[scalar-relativistic Hartree-Fock] neutral Mn atom interacting with a neutral Fe atom in vacuum, lowest state identified, atoms colliding head-on, vs. initial relative kinetic energy (remark: not checked against measurements): distance of closest approach (at 3000 eV) = 0.3551 Å
[scalar-relativistic r²SCAN] neutral Cl atom interacting with a neutral Ti atom in vacuum, lowest state identified, atoms colliding head-on, vs. initial relative kinetic energy (remark: not checked against measurements; r2SCAN's free Ti atom has a configuration that isn't the lowest in CCSD(T)): distance of closest approach (at 1 eV) = 1.635 Å, distance of closest approach (at 3 eV) = 1.570 Å, distance of closest approach (at 10 eV) = 1.423 Å, distance of closest approach (at 30 eV) = 1.213 Å, distance of closest approach (at 100 eV) = 0.931 Å, distance of closest approach (at 300 eV) = 0.707 Å
[scalar-relativistic r²SCAN] neutral Nb atom interacting with a neutral Pt atom in vacuum, lowest state identified, atoms colliding head-on, vs. initial relative kinetic energy (remark: not checked against measurements; lacks spin-orbit coupling, which matters here): distance of closest approach (at 1 eV) = 1.740 Å, distance of closest approach (at 3 eV) = 1.691 Å, distance of closest approach (at 10 eV) = 1.576 Å, distance of closest approach (at 30 eV) = 1.408 Å, distance of closest approach (at 100 eV) = 1.178 Å
[scalar-relativistic MP2] neutral Sc atom interacting with a neutral Cr atom in vacuum, lowest state identified, atoms colliding head-on, vs. initial relative kinetic energy (remark: not checked against measurements): distance of closest approach (at 100 eV) = 0.897 Å, distance of closest approach (at 300 eV) = 0.692 Å, distance of closest approach (at 1000 eV) = 0.4946 Å, distance of closest approach (at 3000 eV) = 0.331 Å
[scalar-relativistic LDA] neutral Ag atom interacting with a neutral La atom in vacuum, lowest state identified, atoms colliding head-on, vs. initial relative kinetic energy (remark: not checked against measurements): distance of closest approach (at 1 eV) = 2.007 Å, distance of closest approach (at 3 eV) = 1.901 Å, distance of closest approach (at 10 eV) = 1.703 Å, distance of closest approach (at 30 eV) = 1.475 Å, distance of closest approach (at 100 eV) = 1.208 Å, distance of closest approach (at 300 eV) = 0.976 Å
[scalar-relativistic MP2] neutral I atom interacting with a neutral Tl atom in vacuum, lowest state identified, atoms colliding head-on, vs. initial relative kinetic energy (remark: not checked against measurements): distance of closest approach (at 300 eV) = 1.051 Å, distance of closest approach (at 1000 eV) = 0.787 Å, distance of closest approach (at 3000 eV) = 0.577 Å
[scalar-relativistic LDA] an isolated pair of neutral Lu and Ir atoms, lowest electronic state found, head-on collision, by centre-of-mass energy (remark: not checked against measurements): distance of closest approach (at 300 eV) = 0.974 Å, distance of closest approach (at 1000 eV) = 0.755 Å, distance of closest approach (at 3000 eV) = 0.576 Å
[scalar-relativistic LDA] neutral B atom interacting with a neutral Se atom in vacuum, lowest state identified, atoms colliding head-on, vs. initial relative kinetic energy (remark: not checked against measurements): distance of closest approach (at 1 eV) = 1.293 Å, distance of closest approach (at 3 eV) = 1.254 Å, distance of closest approach (at 10 eV) = 1.155 Å, distance of closest approach (at 30 eV) = 0.994 Å, distance of closest approach (at 100 eV) = 0.751 Å, distance of closest approach (at 300 eV) = 0.538 Å